{"formula": "monoclinic GaAlSc2O6", "sg": "Cm, monoclinic", "case": "constrained to the In2AlGaO6 lattice", "xc": "PBEsol", "⟨dNN⟩ [Å]": 1.952, "average distance from the Sc site to its first coordination shell [Å]": 2.090}
{"formula": "B1 hafnium nitride", "xc": "r2SCAN", "remark": "without LO-TO splitting", "highest-frequency Γ mode without LO–TO splitting [cm-1]": 500}
{"formula": "orthorhombic GaB3N2As2", "sg": "Pmm2, orthorhombic", "xc": "rev-vdW-DF2", "volume per atom [Å^3/atom]": 14}
{"formula": "rutile tungsten dioxide", "xc": "r2SCAN", "K0 [GPa]": 317}